Calculated properties

iron aluminum boride Fe3Al2B2 in No. 65 by DFT-r2SCAN -> formation enthalpy -0.27 eV per atom
VO2(M1) in P21/c by r2SCAN+U (remark: the magnetic order is undecided) -> highest magnetic moment on any atom 0.82 μB, magnetisation μ_0M 0.39 T, energy of the lowest non-ferromagnetic order relative to the ferromagnetic state 0.0 meV per magnetic atom
titanium chromium aluminum carbide Ti4Cr2AlC5 in No. 194 by DFT-PBEsol -> mass per unit volume 5.14 g cm⁻³, energy above the convex hull of competing phases 11 meV atom⁻¹, density of states at the Fermi energy 0.41 per eV per atom
(112)-oriented SrPb3OSe3 surface in No. 123 by r2SCAN+rVV10 -> surface formation energy 0.14 J/m2
YCrRu in Imma, (001) surface by DFT-r2SCAN -> surface formation energy 1.65 J/m2
tungsten rhenium carbide W3Re5C8 in No. 187 by DFT-r2SCAN -> modulus of rigidity (G) 284 GPa, Young modulus 697 GPa
strontium cobalt selenide Sr2CoSe4 in No. 57 by DFT-r2SCAN (remark: the magnetic order is undecided) -> magnetic moment per atom 0.00 μB/atom
magnesium tin sulfide Mg2SnS4 in No. 122 by DFT-HSE06 -> computed VBM–CBM gap 2.83 eV [measured: Mg2SnS4 (orthorhombic, Pnma): band gap 2.05 eV (approximate)]
vanadium oxide V5O6 in No. 12 by DFT-r2SCAN -> bulk modulus 187 GPa
iron germanide FeGe2 in No. 140, (312) facet by DFT-PBEsol -> surface formation energy 1.48 J/m2
potassium vanadium manganese hydride K2VMnH6 in No. 225, (100) facet by r2SCAN+rVV10 -> surface formation energy 0.68 J/m2
(010)-oriented Ge2TcO6 surface in No. 58 by DFT-r2SCAN -> surface formation energy 1.14 J/m2
Mg3SnP2Se2 in No. 115 by r2SCAN+rVV10 -> magnetic moment per atom 0.00 μB/atom
MgNiZrO4 in Pnma by r2SCAN+U -> V/N 10.2 Å³/atom
AgCuPO4 in No. 2 by r2SCAN+rVV10 -> formation enthalpy -1.49 eV per atom
CuNiCoSnS4 in No. 4 by r2SCAN+rVV10 -> mass per unit volume 4.73 g cm⁻³, energy above the convex hull of competing phases 69 meV atom⁻¹, cohesive energy per atom 4.16 eV per atom